First-principles data

According to r2SCAN+rVV10, triclinic C8H22Al2F2N2O8P2 (space group P-1) has a mean phonon frequency (F) of 287 cm-1. At the DFT (r2SCAN) level, tetragonal Hf3Ge (space group P42/n) shows a mean phonon frequency (Hf) of 110 cm-1 and a mean phonon frequency (Ge) of 194 cm-1. At the r2SCAN+rVV10 level, monoclinic PdHg2Tl2Cl8 (space group C2/m) shows a mean phonon frequency (Tl) of 41 cm-1, a mean phonon frequency (Hg) of 67 cm-1, a mean phonon frequency (Pd) of 155 cm-1 and a mean phonon frequency (Cl) of 165 cm-1. According to r2SCAN+U, monoclinic Fe2Bi5O12 (space group C2/m) has a mean phonon frequency (Bi) of 108 cm-1, a mean phonon frequency (Fe) of 242 cm-1 and a mean phonon frequency (O) of 342 cm-1. According to DFT (r2SCAN), rhombohedral MgS (magnesium sulfide) (space group R3m) has a mean phonon frequency (Mg) of 260 cm-1 and a mean phonon frequency (S) of 237 cm-1. At the r2SCAN+U level, MnOF (space group Imma) shows a mean phonon frequency (Mn) of 281 cm-1, a mean phonon frequency (O) of 450 cm-1 and a mean phonon frequency (F) of 287 cm-1. At the DFT (r2SCAN) level, Ir3S8 (space group R-3) shows a mean phonon frequency of 274 cm-1, a Debye temperature of the mean phonon frequency of 525 K, a widest phonon gap of 19 cm-1, a zero point energy of 50.9 meV/atom and an isochoric specific heat at 298 K of 0.281 J/(g K). According to r2SCAN+rVV10, ZrTeS2 (space group P21/m) has a mean phonon frequency (Zr) of 175 cm-1, a mean phonon frequency (Te) of 105 cm-1 and a mean phonon frequency (S) of 251 cm-1.